Computed values

| crystal | symmetry | case | functional | result |
|---|---|---|---|---|
| RuCo2NiSi8 | Pmmm | - | r2SCAN | d_max from Ru to its first coordination shell 2.426 Å |
| LiLa2RuO6 | P21/c | -2.25% biaxial strain in the (010) plane | PBE | d_max from Ru to its first coordination shell 1.983 Å; relative change in the (010) interplanar spacing 3.130 % |
| Ru2Ni | C2/m | biaxially strained by -0.5% in the (001) plane | PBEsol | d_max from Ru to its first coordination shell 2.648 Å; relative change in the (001) interplanar spacing 0.462 % |
| Ru3NiCuAl3 | Amm2 | -0.5% biaxial strain in the (001) plane | PBE | d_max from Ru to its first coordination shell 3.031 Å; relative change in the (001) interplanar spacing 0.363 % |
| BaSrRu2O6 | Amm2 | biaxially strained by +1% in the (010) plane | PBEsol | d_max from Ru to its first coordination shell 2.040 Å; relative change in the (010) interplanar spacing -0.419 % |
| RuCuAl2 | Cmmm | - | PBEsol | d_max from Ru to its first coordination shell 3.049 Å |
| marcasite-type RuP2 | Pnnm | - | PBEsol | d_max from Ru to its first coordination shell 2.362 Å |
| Zr2VRu3Si3 | Amm2 | biaxially strained by +2.4% in the (001) plane | PBE | d_max from Ru to its first coordination shell 3.080 Å; relative change in the (001) interplanar spacing -1.818 % |
| RuCoPtAg | Pmmm | at 3 GPa | PBEsol | d_max from Ru to its first coordination shell 2.726 Å; volume change -1.524 % |
| RuCuAl | Fmmm | uniaxially strained by +1.6% along [001] | PBEsol | d_max from Ru to its first coordination shell 2.916 Å; mean ε_trans -0.501 % |
| RuNbO4 | Cmmm | - | PBEsol | d_max from Ru to its first coordination shell 2.008 Å |
| marcasite-type RuSb2 | Pnnm | - | r2SCAN | d_max from Ru to its first coordination shell 2.661 Å |
| RuCo4Ni2 | Cm | biaxially strained by -0.8% in the (010) plane | PBEsol | d_max from Ru to its first coordination shell 2.517 Å; relative change in the (010) interplanar spacing 0.548 % |
| Zr3WRu2Si3 | Amm2 | - | PBEsol | d_max from Ru to its first coordination shell 3.030 Å |
| Ru5Rh | Pmm2 | biaxially strained by -1% in the (001) plane | PBE | d_max from Ru to its first coordination shell 2.737 Å; relative change in the (001) interplanar spacing 0.636 % |
| RuB2 | Pmmn | uniaxially strained by -1% along [001] | r2SCAN | d_max from Ru to its first coordination shell 2.252 Å; mean ε_trans 0.212 % |
| Ru2GeSi | P21 | uniaxially strained by +1.5% along [010] | PBE | d_max from Ru to its first coordination shell 2.991 Å; mean ε_trans -0.531 % |
| Ru4PdNi3Si4 | Pm | +1% uniaxial strain along [010] | r2SCAN | d_max from Ru to its first coordination shell 2.926 Å; mean ε_trans -0.349 % |
| PbBi2RuO6 | Pmm2 | - | r2SCAN | d_max from Ru to its first coordination shell 2.068 Å |
| RuNiGe2 | P21 | biaxially strained by -0.8% in the (010) plane | PBEsol | d_max from Ru to its first coordination shell 2.999 Å; relative change in the (010) interplanar spacing 0.930 % |
| GdLaRu4Si4 | Cmmm | - | PBEsol | d_max from Ru to its first coordination shell 2.374 Å |
| TiTa5Ru6 | P2/m | biaxially strained by -3% in the (010) plane | r2SCAN | d_max from Ru to its first coordination shell 3.082 Å; relative change in the (010) interplanar spacing 3.074 % |
| löllingite-type RuAs2 | - | biaxially strained by +1% in the (001) plane | PBE | d_max from Ru to its first coordination shell 2.507 Å; relative change in the (001) interplanar spacing -0.513 % |
| RuCoAl2 | P21 | +3% biaxial strain in the (100) plane | LDA | d_max from Ru to its first coordination shell 2.972 Å; relative change in the (100) interplanar spacing -2.675 % |
| RuWO5 | Amm2 | biaxially strained by +1.5% in the (010) plane | r2SCAN | d_max from Ru to its first coordination shell 2.125 Å; relative change in the (010) interplanar spacing -0.649 % |
| RuCo2Si6 | Immm | under an applied pressure of 5 GPa | PBEsol | d_max from Ru to its first coordination shell 2.414 Å; volume change -2.412 % |
| Mo2RuCuAl8 | Pmm2 | biaxially strained by -1% in the (001) plane | r2SCAN | d_max from Ru to its first coordination shell 2.754 Å; relative change in the (001) interplanar spacing 0.373 % |
| Ru2P | Pnma | biaxially strained by +1% in the (001) plane | PBEsol | d_max from Ru to its first coordination shell 2.526 Å; relative change in the (001) interplanar spacing -1.153 % |
| RuAsP | Pmn21 | - | PBE | d_max from Ru to its first coordination shell 2.518 Å |